Computed values

Within PBE, a sheet of ZrSSe (two layers, turned 180°, Se over S) (remark: doubtful) is found to have an ionization potential of 5.63 eV.
Within rVV10, a 2D sheet of SnS2 (two stacked monolayers, same orientation, sulfur above deeper-lying sulfur) is found to have an ionization potential of 6.83 eV.